3-layer H-MoTe2 slab in the AbA/CaC/AbA configuration, bottom-up stacking notation, uppercase anions, clamped-ion calculation with symmetric dual-gate doping and 300 K carriers by rev-vdW-DF2 with spin-orbit coupling (remark: not checked against measurements) => fraction of holes in layer 1 from the bottom at p = 3×10¹³ cm⁻² 0.44, fraction of holes in layer 2 from the bottom at p = 3×10¹³ cm⁻² 0.13, fraction of holes in layer 3 from the bottom at p = 3×10¹³ cm⁻² 0.44, fraction of holes in layer 1 from the bottom at p = 1×10¹³ cm⁻² 0.44, fraction of holes in layer 2 from the bottom at p = 1×10¹³ cm⁻² 0.12, fraction of holes in layer 3 from the bottom at p = 1×10¹³ cm⁻² 0.44